First-principles data

| Crystal | Case | Method | Remark | Result |
|---|---|---|---|---|
| reaction Mo(CH3NCH2)(N(CH3)2)* → Mo(N(CH3)2)* + CH3NCH2* on Mo(110) | - | optB88-vdW//rev-vdW-DF2 | this method puts whole depositions too far uphill | energy of reaction with all species adsorbed separately 0.53 eV |
| CH3C(CH2)CH3* dissociation to CH3C(CH2)CH2* + H* at the (10-15) surface of ruthenium | - | optB88-vdW//rev-vdW-DF2 | not checked against measurements | energy of reaction with all species adsorbed separately -0.54 eV |
| methylated a-SiO2 (SiOCH model) with 2.8 Si-CH3 and 1.4 OH per nm² | reaction OctSH → C8H17S* + H* (by S-H scission, opening one of the surface's Si-O bonds; OctSH = 1-octanethiol), 2.90 nm² of surface per supercell | r²SCAN+rVV10 | not checked against measurements; one patch of a glass that a learned potential made; the slab may have a lower form | reaction energy before product desorption, relative to the separated reactants -0.59 eV |
| bare Ir(111) | reaction ZnEt* → Zn* + Et* (further dissociation; following ZnEt2 → ZnEt* + Et*; the grafted Zn is bonded to three Ir of the surface), 1.02 nm² cell | RPBE//r²SCAN+rVV10 | not checked against measurements | net energy change on reaction, ΔE 0.53 eV |
| isomerization of the cyclic adsorbate cyclo[C(CHC)CHCHCHCH]* to ring-opened CHCHCHCHCCHC* on Rh(111) | - | RPBE//rev-vdW-DF2 | not checked against measurements | energy of reaction with all species adsorbed separately 0.34 eV |